{"compound": "ordered Mg0.5Hg0.5Se0.25S0.75", "space_group": "Pm", "method": "PBEsol+D3(BJ)", "remark": "doubtful: it includes the strain energy of another functional's geometry", "E_mix (ref. MgHgSe2 and MgHgS2, both Pmn21) [meV atom⁻¹]": 14.40}